First-principles data

Calculations on VRu (Pm-3m) (on the lattice of VFe) with GGA-PBEsol yield an average nearest-neighbor distance of 2.458 Å and a ⟨d$_{NN}$⟩ (Ru site, 8-fold coordination) of 2.458 Å.
With GGA-PBEsol, we obtain for BaSrHf2O6 (Pmm2) (+3% biaxial strain in the (100) plane) an electron effective mass of 0.57 m0.
Calculations on Nb$_{2}$CSi (R$\bar{3}$m) with GGA-PBE yield an average volume per atom of 14.4 Å³/atom.
With PBEsol+SOC, we obtain for a 2D slab of HfTaSe$_{4}$ (-1.5% biaxial strain in its plane) a density of states within about 0.2 eV of the Fermi energy of 0.387 states/eV per atom.
Calculations on dibismuth tritelluride (R$\bar{3}$m) (+1.5% biaxial strain in the (0001) plane) with HSE06@PBE yield a theoretical E$_{gap}$ of 0.44 eV. In experiments on unstrained Bi2Te3 (R-3m), the band gap is 0.15 eV (0 K).
Calculations on ferroelectric lithium metaniobate (+2% uniaxial strain along [11-20]) with PET-MAD-S 1.6+D3(BJ) (machine-learned potential) yield an E(ε) − E(0) of 2.103 meV atom⁻¹ and a uniaxial stress σ (positive in tension) of 3.257 GPa.
Calculations on InGa$_{2}$N$_{3}$ (Cm) with PET-OMAD-S (machine-learned potential) yield an average volume per atom of 12.7 Å³/atom.
Calculations on LaNiBN (P4/nmm) (+0.8% biaxial strain in the (110) plane) with GGA-PBEsol yield a strain along the (110) plane normal of -0.594 %.